First-principles data

| compound | symmetry | functional | magnetization M [μ_B/atom] |
|---|---|---|---|
| Ba3FeWN5 | P-1 | r²SCAN | 0.00 |
| Y2Mn2O3S2 | I-4m2 | r²SCAN | 0.00 |
| NaHgAs | P6₃mc | r2SCAN+rVV10 | 0.00 |
| BeBPO₄F₂ | Fdd2 | r2SCAN0 | 0.00 |
| Ba2MnAlN3 | C2/c | r²SCAN | 0.00 |
| Ca₂SnSiTe₆ | I4̄2m | r²SCAN | 0.00 |
| GaTa₃N₆ | C2 | r²SCAN | 0.00 |
| Ba₂AgSb | Fm3̄m | r2SCAN+rVV10 | 0.00 |
| La2CoTiS5 | P4mm | r2SCAN+rVV10 | 0.00 |
| MgBe₂S₃ | Cc | r²SCAN | 0.00 |
| HgGa₂S₂ | R3̄m | r2SCAN+rVV10 | 0.00 |
| Ca6TcO8 | Fm-3m | r²SCAN | 0.00 |
| Ca₂La₂O₅ | I4/mmm | r²SCAN | 0.00 |
| NaLaTaMoO₆ | P2₁ | r²SCAN | 0.00 |
| MnAl₂B₆ | R3̄m | r²SCAN | 0.00 |
| Cu₂₀Be₆Si | Fm3̄m | r²SCAN | 0.00 |